Calculated properties

| crystal | space group | functional | result |
|---|---|---|---|
| GeNb$_{5}$Ru$_{6}$ | Immm | DFT-r2SCAN | nearest neighbours (Ru–Ge) 2.61 Å; nearest neighbours (Nb–Ru) 2.65 Å |
| Al$_{9}$La$_{2}$Pt$_{3}$ | C2/c | DFT-r2SCAN | volume 17.8 Å³ per atom |
| Ir$_{3}$Sr | R$\bar{3}$m | DFT-r2SCAN | interband ε2 (3 eV) 17; interband ε2 (5 eV) 7.2 |
| Al$_{2}$GdNi | Cmcm | DFT-r2SCAN | states at the Fermi level per eV per atom of its element (Gd 5d) 0.64; states at the Fermi level per eV per atom of its element (Gd 4f) 0.030; states at the Fermi level per eV per atom of its element (Ni 3d) 0.26; states at the Fermi level per eV per atom of its element (Al 3p) 0.34 |
| La$_{2}$PtSi$_{2}$ | C2/m | DFT-r2SCAN | electrons per atom (filled shells, Si 3p) 2.8; band centre from the Fermi level (filled shells, Si 3p) -2.72 eV |
| BaBiPtSb | Cmcm | r2SCAN+rVV10 | mean Bader charge (Ba) 1.30 e; mean Bader charge (Pt) -1.05 e; mean Bader charge (Bi) 0.26 e; mean Bader charge (Sb) -0.51 e |
| Fe$_{2}$HKO$_{12}$Se$_{4}$ | P2 | r2SCAN+U | electron mass (along b) 6.4 m_e |
| AgLa$_{3}$Mn$_{4}$O$_{12}$ | P2 | r2SCAN+U | volume 11.5 Å³ per atom |